First-principles data

crystal & case & theory & remark & result \\
\hline
bare Ru(0001) & reaction CCTBA → Co2(CO)5(C6H10)* + CO* (CCTBA = dicobalt hexacarbonyl tert-butylacetylene) at a full inhibitor layer of butanethiol (bound by BuSH → C4H9S* + ½ H2; 5.7 per nm²), 1.57 nm² cell & rev-vdW-DF2//r2SCAN+rVV10 & not checked against measurements; a surface atom is drawn up, over an unknown barrier; from a constrained structure, not a true saddle; the inhibitors move aside, over an unknown barrier & ΔE$_{TS}$ (vs. separated reactants) 5.37 eV; ΔE‡ (from the adsorbed state) 5.97 eV; ΔE‡ shift of the TS level by the inhibitor (inhibited − uninhibited, best site on each) 11.29 eV \\
clean (100) surface of TiN & reaction [C6H6N]* + InCp → C5H5* + [C6H6N]In (InCp = (cyclopentadienyl)indium) at a full inhibitor layer of aniline (bound by aniline → C6H6N* + ½ H2; 4.5 per nm²), slab cell with a surface area of 1.78 nm² & r2SCAN+rVV10 & not checked against measurements; from a constrained structure, not a true saddle & ΔE$_{TS}$ (vs. separated reactants) 3.70 eV \\
amorphous Ta2O5 with 4.7 OH per nm², carrying the product of O-H* + Ru(acac)2(CO)2 → O-Ru(acac)(CO)2* + Hacac & reaction Ru(acac)(CO)2* + H2 → RuH(CO)2* + Hacac, 10 Pa gas pressure, 1.27 nm² cell & transition-state theory on HSE06-D3(BJ)//r2SCAN+rVV10 & not checked against measurements; one patch of a glass that a learned potential made; the precursor's own reaction is doubtful; the reference surface relaxed to a lower form; the slab has a lower form & Arrhenius activation energy of the gaseous product's desorption step, 250 °C 0.63 eV; lg(k$_{des}$/s⁻¹) for gaseous product desorption, T = 250 °C 12.0 \\
amorphous SiO$_2$ with 4.1 OH per 100 Å² of surface & reaction O-H* + Cu(dmap)2 → O-Cu(dmap)* + Hdmap (Cu(dmap)2 = bis(1-dimethylamino-2-propoxo)copper) at a full inhibitor layer of (dimethylamino)trimethylsilane (bound by SiMe3(NMe2) + H* → SiC3H9* + C2H7N; 2.8 per nm²), slab cell with a surface area of 1.45 nm² & optB88-vdW//r2SCAN+rVV10 & not checked against measurements; crowded by its periodic images; one patch of a glass that a learned potential made; the slab has a lower form & ΔE‡ (from the adsorbed state) 1.86 eV \\
W (110), bare & reaction Hf(NMe2)4 → Hf(NMe2)3* + NMe2* (Hf(NMe2)4 = tetrakis(dimethylamido)hafnium) at a full inhibitor layer of octylphosphonic acid (bound by OctPO3H2 → PC8H18O3* + ½ H2; 5.4 per nm²), slab cell with a surface area of 1.48 nm² & r2SCAN+rVV10 & not checked against measurements; a surface atom is drawn up, over an unknown barrier; from a constrained structure, not a true saddle; its electronic state is in doubt; the inhibitors move aside, over an unknown barrier & ΔE$_{TS}$ (vs. separated reactants) 14.84 eV; ΔE‡ (from the adsorbed state) 15.45 eV; ΔE‡ shift of the TS level by the inhibitor (inhibited − uninhibited, best site on each) 18.43 eV \\
amorphous HfO$_2$ with 6.7 OH per 100 Å² of surface & reaction [C6H6N]* + GaMe3 → Me* + [C6H6N]GaMe2 (GaMe3 = trimethylgallium) at a full inhibitor layer of aniline (bound by aniline + OH* → C6H6N* + H2O; 4.2 per nm²), 10 Pa gas pressure, 1.19 nm² cell & transition-state theory on ωB97M-V//r2SCAN+rVV10 & not checked against measurements; from a constrained structure, not a true saddle; one patch of a glass that a learned potential made; with estimated vibrations & log10[k(250 °C)/s⁻¹] for the adsorbed precursor state reacting -7.6 \\
native cobalt oxide, modelled as wurtzite CoO(0001) with 5.7 bridging OH/nm² & reaction [C6H6N]* + Ru(tmm)(CO)3 → [C6H6N]Ru(tmm)(CO)2* + CO (Ru(tmm)(CO)3 = tricarbonyl(trimethylenemethane)ruthenium) at a full inhibitor layer of aniline (bound by aniline + OH* → C6H6N* + H2O; 3.6 per nm²), less one molecule per cell,, 10 Pa gas pressure, 1.40 nm² cell & transition-state theory on rev-vdW-DF2//r2SCAN+rVV10 & not checked against measurements; a higher saddle may lie on the way; from a constrained structure, not a true saddle; its electronic state is in doubt; other bonds change too; the constraint may raise the top; this method nearly closes the oxide's gap; with estimated vibrations & log10(net TOF / s⁻¹) at 150 °C, without competing reactions -40.1; log10(net TOF / s⁻¹) at 250 °C, without competing reactions -32.8; log10(net TOF / s⁻¹) at 350 °C, without competing reactions -27.8 \\
Cu (111), bare & reaction Ru(EtCp)2 → Ru(EtCp)* + EtCp* (Ru(EtCp)2 = bis(ethylcyclopentadienyl)ruthenium) at a full inhibitor layer of butyltrihydroxysilane (bound by Si(nBu)(OH)3 → SiC4H11O3* + ½ H2; 5.4 per nm²), slab cell with a surface area of 1.48 nm² & optB88-vdW//r2SCAN+rVV10 & not checked against measurements; a surface atom is drawn up, over an unknown barrier; from a constrained structure, not a true saddle; the reference layer relaxed to a lower form & ΔE$_{TS}$ (vs. separated reactants) 3.67 eV; ΔE‡ (from the adsorbed state) 4.37 eV \\
amorphous WO3 with 4.1 OH per nm² (a model of tungsten's native oxide), carrying the product of Mo(C6H6)2 → Mo(C6H6)* + C6H6 & reaction Mo(C6H6)* + H2 → MoH(C6H6·H)*, slab cell with a surface area of 1.46 nm² & rev-vdW-DF2//r2SCAN+rVV10 & not checked against measurements; a higher saddle may lie on the way; a lower path may exist; one patch of a glass that a learned potential made; the precursor's own reaction is doubtful; the reference surface relaxed to a lower form; the saddle may be that of another motion; the surface rearranged as it relaxed & ΔE$_{TS}$ (vs. separated reactants) 0.96 eV \\
(110) face of molybdenum with a half monolayer of atomic oxygen adsorbed in threefold hollow positions (2×1 periodicity) & reaction [C4H9S]* + MoCl5 → Cl* + [C4H9S]MoCl4 at a full inhibitor layer of butanethiol (bound by BuSH → C4H9S* + ½ H2; 5.0 per nm²), 10 Pa gas pressure, 1.82 nm² cell & transition-state theory on r2SCAN+rVV10 & not checked against measurements; an unconfirmed saddle; each molecule is taken to wait as the bound ion; the adsorbed precursor is ionized, so this holds only at about one per cell; with estimated vibrations & activation energy of the reaction from the adsorbed state, from the local Arrhenius slope at 400 °C 1.34 eV; log10 of the prefactor of the reaction from the adsorbed state in s⁻¹ at 400 °C 12.3; log10[k(400 °C)/s⁻¹] for the adsorbed precursor state reacting 2.3 \\